{"compound": "Sr2HfSnO6", "space_group": "I4/m", "method": "DFT-PBEsol", "lattice constant a [Å]": 5.698, "lattice constant c [Å]": 8.221, "density [g/cm³]": 7.073, "mean distance to the nearest neighbour [Å]": 2.164, "shortest distance from Hf to its first shell of neighbours [Å]": 2.052, "longest distance from Hf to its first shell of neighbours [Å]": 2.058}
{"compound": "HfZrGeSiO8", "space_group": "I-4, tetragonal", "system": "under uniaxial strain of +0.75% in the [100] direction", "method": "DFT-PBE", "calculated band gap [eV]": 4.0}
{"compound": "Ga3AlN4", "space_group": "Cm", "method": "SevenNet-0 (machine-learned potential)", "volume [Å³ per atom]": 11}
{"compound": "BaCaAsI", "space_group": "Pmm2", "method": "DFT-PBEsol", "remark": "without LO-TO splitting", "top optical phonon [cm⁻¹]": 233}
{"compound": "La2GaAlO6", "space_group": "C2/m, monoclinic", "system": "(001) in-plane biaxial strain of +0.5%", "method": "SevenNet-0 (machine-learned potential)", "energy relative to the unstrained cell [meV/atom]": 0.558, "mean in-plane stress, positive in tension [GPa]": 1.528}
{"compound": "SrFeNO2", "space_group": "P4/mmm", "method": "PET-OMat-S (machine-learned potential)", "elastic constant C44 [GPa]": 40.64}
{"compound": "B2 RhZr", "method": "r²SCAN+rVV10", "density of states within about 0.2 eV of the Fermi level [states/eV per atom]": 0.915, "mean Fermi velocity [10⁵ m/s]": 5.694}
{"compound": "ZnSiN2", "space_group": "P3m1, trigonal", "method": "DFT-PBEsol", "remark": "doubtful", "mean electronic relative permittivity": 5.953}
{"compound": "Fe2CoPt2Cu3", "space_group": "Pmm2, orthorhombic", "method": "PET-OMat-S (machine-learned potential)", "energy of formation [eV per atom]": -0.1}
{"compound": "Li4Au2GePb", "space_group": "R3m, rhombohedral", "method": "DFT-r2SCAN", "calculated band gap [eV]": 0.0}
{"compound": "Li2SnO2", "space_group": "P-3m1", "method": "DFT-PBEsol", "energy of formation [eV per atom]": -1.5}
{"compound": "CuZr", "space_group": "Pm-3m, cubic", "method": "DFT-PBEsol", "density of states within about 0.2 eV of the Fermi level [states/eV per atom]": 1.370, "mean Fermi velocity [10⁵ m/s]": 2.975}
{"compound": "Ni8GeSi7", "space_group": "Pm, monoclinic", "system": "under uniaxial strain of +2.4% in the [001] direction", "method": "DFT-PBE", "remark": "doubtful", "energy relative to the unstrained cell [meV/atom]": 3.658}
{"compound": "Fe5Co2Pd2Ni", "space_group": "Amm2, orthorhombic", "system": "under uniaxial strain of +2% in the [100] direction", "method": "DFT-PBEsol", "volume [Å³ per atom]": 12}
{"compound": "Ni2InSb", "space_group": "Immm, orthorhombic", "method": "DFT-PBE", "volume [Å³ per atom]": 17}
{"compound": "CaHfAl5Sb5", "space_group": "Cm, monoclinic", "system": "(010) in-plane biaxial strain of +0.5%", "method": "DFT-PBEsol", "longest distance from Sb to its first shell of neighbours [Å]": 3.647, "strain normal to the (010) plane [%]": -0.466}